First-principles data

Task: estimate the r2SCAN with HSE06 band edges result for tantalum at an interstitial site in monoclinic Ga2O3 (remark: a lower state may be missing; an unsure finite-size correction).
Answer: zero-phonon line for hole capture in charge state +3 2.34 eV, d_FC (hole capture, initial charge state +3) 1.32 eV, mean phonon energy ħω for hole capture at q = +3 55 meV, classical NMP hole-capture barrier (initial charge state +3) 0.19 eV and PL FWHM (300 K, hole capture, initial charge +3) 0.72 eV

Task: estimate the ωB97X-D3(BJ) result for AlCl3 + Si2H6 → Al(SiH3)Cl2 + SiH3Cl (silylation, gas phase).
Answer: entropy of activation at 298 K with respect to the free reactants (singlet channel, 1 bar standard state) -156.5 J/(mol K) and ZPVE term in the enthalpy barrier for the singlet channel with respect to infinitely separated reactants 6.4 kJ mol⁻¹

Task: estimate the harmonic transition-state theory on RPBE//rev-vdW-DF2 result for Ni(cyclo-CCHCHCHCH)(CH2CHCH2)* → Ni(CH2CHCH2)* + cyclo-CCHCHCHCH* on Ni(111) (remark: no saddle, and the path may rise further).
Answer: log10 k_fwd (s⁻¹) at 200 °C 6.1, log10 k_fwd (s⁻¹) at 300 °C 7.3, log10 k_fwd (s⁻¹) at 400 °C 8.2 and log10 of the site-normalized backward rate constant in s⁻¹ at unit coverages, 300 °C 11.7

Q: What does PBE0-D3(BJ)//ωB97X-D3(BJ) give for the reaction ZrF2(OH)(g) + e⁻ → ZrF(OH)⁺(g) + F⁻(g) + e⁻ (remark: not checked against measurements)?
A: The E_th (thermochemical, 0 K) is 10.24 eV.